crystal & case & functional & remark & result \\
\hline
a Si dangling bond (backed by three O) with added OH near the interface of nitrided SiO2 on Si(001) & 5.9 Å into the amorphous SiO2 from interface 1 & HSE06 hybrid DFT & one site in one model & net spin moment (charge state 0) 0.00 μB \\
single oxygen vacancy near the interface between (100)-oriented orthorhombic Hf$_{0.5}$Zr$_{0.5}$O$_{2}$ and the amorphous SiO$_{2}$ beneath it & 1.9 Å into the amorphous SiO2 from interface 1, at a site bonded to 2 Si & HSE06 hybrid DFT & one site in one model & net spin moment (charge state +1) 1 μB; shortest distance across the vacancy, Si-Si (charge state +1) 4.10 Å; largest Hirshfeld spin of one atom, on Si (charge state +1) 0.67 μB \\
single Cl atom adsorbed on a suspended 2H-MoS$_{2}$ monolayer & - & HSE06 hybrid DFT & such sites, shapes and spins missed their lab check & net spin moment (charge +1) 0.0 μB; distance from the Cl atom to its nearest neighbour, S (charge +1) 1.99 Å; height of the Cl atom above the sheet's outer atomic plane (charge +1) 1.88 Å; Bader charge of the Cl atom (charge +1) -0.14 e; net spin moment (charge 0) 1 μB; distance from the Cl atom to its nearest neighbour, S (charge 0) 2.45 Å \\
V_O near the interface of an amorphous Al$_{2}$O$_{3}$ layer on bixbyite In$_{2}$O$_{3}$(001) & 1.2 Å into the amorphous Al2O3 from interface 1, at a site bonded to 2 Al + 1 In & HSE06 hybrid DFT & one site in one model & net spin moment (charge state +2) 0.00 μB; shortest distance across the vacancy, Al-In (charge state +2) 3.27 Å \\
near-interfacial V_O in an amorphous SiO$_{2}$/InGaZnO$_{4}$ bilayer, both layers amorphous & 4.1 Å into the amorphous SiO2 from interface 1, at a site bonded to 2 Si & HSE06 hybrid DFT & one site in one model & net spin moment (charge state 0) 0.00 μB; shortest distance across the vacancy, Si-Si (charge state 0) 2.46 Å \\
a Si vacancy near the interface of Si3N4 on Si(001) & 9.3 Å into the Si from interface 2, at a site bonded to 4 Si & HSE06 hybrid DFT & one site in one model & net spin moment (charge state +2) 0.00 μB; shortest distance across the vacancy, Si-Si (charge state +2) 3.78 Å \\
Se-substitutional Ga in freestanding ML 2H-MoSe$_{2}$ & - & HSE06 hybrid DFT & such sites, shapes and spins missed their lab check & net spin moment (charge +1) 0.0 μB; distance from the Ga atom to its nearest neighbour, Mo (charge +1) 3.36 Å; Bader charge of the Ga atom (charge +1) 0.50 e; net spin moment (charge 0) 3 μB; distance from the Ga atom to its nearest neighbour, Mo (charge 0) 2.76 Å; Bader charge of the Ga atom (charge 0) 0.32 e \\
Al on Ga's site with added F near the interface of amorphous Al2O3 on amorphous InGaZnO4 & 2.2 Å into the amorphous InGaZnO4 from interface 1 & HSE06 hybrid DFT & one site in one model & net spin moment (charge state 0) 1 μB; largest Hirshfeld spin of one atom, on O (charge state 0) 0.68 μB \\
dangling bond of O3≡Si• type near the SiO$_{2}$/Si$_{0.75}$Ge$_{0.25}$(001) interface (Si$_{0.75}$Ge$_{0.25}$ strained to Si) & 3.6 Å into the amorphous SiO2 from interface 2 & HSE06 hybrid DFT & one site in one model & net spin moment (charge state +1) 0.00 μB; length of the Si atom's shortest bond, to O (charge state +1) 1.548 Å; intrinsic atomic orbital (IAO) charge of the Si atom (charge state +1) 1.93 e \\
V_Si near the interface of 4H-SiC with SiO$_{2}$ on both polar c-plane faces & 3.8 Å into the 4H-SiC from interface 2, the C face, (000-1), of 4H-SiC against SiO2, at a site bonded to 4 C & HSE06 hybrid DFT & one site in one model & net spin moment (charge state -3) 1 μB; shortest distance across the vacancy, C-C (charge state -3) 3.31 Å; largest Hirshfeld spin of one atom, on C (charge state -3) 0.56 μB \\
a vacancy of Ga in free-standing monolayer GaTe & - & HSE06 hybrid DFT & such sites, shapes and spins missed their lab check & net spin moment (charge +1) 0.0 μB; net spin moment (charge 0) 1 μB; net spin moment (charge -1) 0.0 μB; net spin moment (charge -2) 1 μB \\
interstitial Se inside the layer in free-standing monolayer WSSe (Janus 2H) & - & HSE06 hybrid DFT & the same atoms are lower as another defect; such sites, shapes and spins missed their lab check & net spin moment (charge +2) 0.0 μB; net spin moment (charge +1) 1 μB; net spin moment (charge 0) 0.0 μB \\
interstitial H near the interface of amorphous HfO2 on amorphous InGaZn4O7 & 3.9 Å into the amorphous InGaZn4O7 from interface 2, bonded to 1 O at charge +1, bonded to 2 Zn at charge -1 & HSE06 hybrid DFT & one site in one model & net spin moment (charge state +1) 0.00 μB; length of the H atom's shortest bond, to O (charge state +1) 0.969 Å; intrinsic atomic orbital (IAO) charge of the H atom (charge state +1) 0.37 e \\
Nb on W's site in free-standing monolayer WS2 (2H) under 2% biaxial tension & - & HSE06 hybrid DFT & such sites, shapes and spins missed their lab check & net spin moment (charge +1) 0.0 μB; distance from the Nb atom to its nearest neighbour, S (charge +1) 2.46 Å; Bader charge of the Nb atom (charge +1) 1.73 e; net spin moment (charge 0) 1 μB; distance from the Nb atom to its nearest neighbour, S (charge 0) 2.46 Å; Bader charge of the Nb atom (charge 0) 1.72 e \\
Si dangling bond (Si₂Ge back-bonds) near the interface of HfO$_{2}$/SiO$_{2}$ with Si$_{0.5}$Ge$_{0.5}$(001) strained to the Si lattice & 0.6 Å into the Si0.5Ge0.5 from interface 4, the lower (001) face of Si0.5Ge0.5 against SiO2 & HSE06 hybrid DFT & one site in one model & net spin moment (charge state -1) 0.00 μB; length of the Si atom's shortest bond, to Si (charge state -1) 2.359 Å; intrinsic atomic orbital (IAO) charge of the Si atom (charge state -1) -0.30 e \\
O vacancy with 2 La substituting for 2 neighboring Hf near the a-HfO$_{2}$/a-In$_{2}$O$_{3}$ interface & 5.4 Å into the amorphous HfO2 from interface 1 & HSE06 hybrid DFT & one site in one model & net spin moment (charge state +1) 1 μB; largest Hirshfeld spin of one atom, on O (charge state +1) 0.53 μB \\
interstitial O near the interface of amorphous Al2O3 on amorphous InGa3Zn2O8 & 0.9 Å into the amorphous InGa3Zn2O8 from interface 2, bonded to 1 Al + 1 In + 1 O at charge +2, bonded to 1 Ga + 1 In + 1 Zn at charge -2 & HSE06 hybrid DFT & one site in one model; the defect moves or rebonds away from this site; its depth differs with its charge & net spin moment (charge state -1) 1 μB; length of the O atom's shortest bond, to Ga (charge state -1) 1.886 Å; intrinsic atomic orbital (IAO) charge of the O atom (charge state -1) -0.88 e; largest Hirshfeld spin of one atom, on O (charge state -1) 0.48 μB \\
O vacancy close to the interface between SiO$_{2}$ and the underlying Si$_{3}$N$_{4}$ & 0.4 Å into the amorphous Si3N4 from interface 2, at a site bonded to 2 Si & HSE06 hybrid DFT & one site in one model & net spin moment (charge state +1) 1 μB; shortest distance across the vacancy, Si-Si (charge state +1) 3.43 Å; largest Hirshfeld spin of one atom, on Si (charge state +1) 0.35 μB \\
C_Se in free-standing monolayer 1T-HfSe$_{2}$ & - & HSE06 hybrid DFT & such sites, shapes and spins missed their lab check & net spin moment (charge 0) 0.0 μB; distance from the C atom to its nearest neighbour, Se (charge 0) 2.07 Å; Bader charge of the C atom (charge 0) -1.51 e; net spin moment (charge -2) 0.0 μB; distance from the C atom to its nearest neighbour, Hf (charge -2) 2.06 Å; Bader charge of the C atom (charge -2) -1.76 e \\
interstitial-type H defect near the boundary of non-crystalline HfO$_{2}$ on non-crystalline Al$_{2}$O$_{3}$ & 0.3 Å into the amorphous Al2O3 from interface 2, bonded to 1 O at charge +1, bonded to 2 Hf at charge -1 & HSE06 hybrid DFT & one site in one model; its depth differs with its charge & net spin moment (charge state +1) 0.00 μB; length of the H atom's shortest bond, to O (charge state +1) 0.965 Å; intrinsic atomic orbital (IAO) charge of the H atom (charge state +1) 0.40 e \\
Au_i in a-Si:H ([H] = 10 at.%) & charge 0, mean over cells & r2SCAN meta-GGA & a learned potential made the glass; charge or spin leaves the guest in some cells & net spin moment (at the start of migration) 1 μB; distance from Au to its nearest atom (at the start of migration) 2.28 Å; strain energy of the glass (at the start of migration) 0.81 eV \\
an O vacancy near the interface of Al2O3 on Ge(001) & 3.4 Å into the amorphous Al2O3 from interface 2, the lower (001) face of Ge against Al2O3, at a site bonded to 3 Al & HSE06 hybrid DFT & one site in one model & net spin moment (charge state 0) 0.00 μB; shortest distance across the vacancy, Al-Al (charge state 0) 2.73 Å \\
oxygen-vacancy–nitrogen complex near the interface of an amorphous Al$_{2}$O$_{3}$ film on amorphous InGaZn$_{4}$O$_{7}$ & 0.2 Å into the amorphous InGaZn4O7 from interface 2 & HSE06 hybrid DFT & one site in one model & net spin moment (charge state +3) 2 μB; length of the N atom's shortest bond, to O (charge state +3) 1.227 Å; intrinsic atomic orbital (IAO) charge of the N atom (charge state +3) -0.24 e; largest Hirshfeld spin of one atom, on N (charge state +3) 1.01 μB \\
near-interfacial V_O in an amorphous Al$_{2}$O$_{3}$/In$_{3}$GaZn$_{2}$O$_{8}$ bilayer, both layers amorphous & 5.2 Å into the amorphous In3GaZn2O8 from interface 2, at a site bonded to 2 In + 2 Zn & HSE06 hybrid DFT & one site in one model & net spin moment (charge state +2) 0.00 μB; shortest distance across the vacancy, Zn-Zn (charge state +2) 2.82 Å \\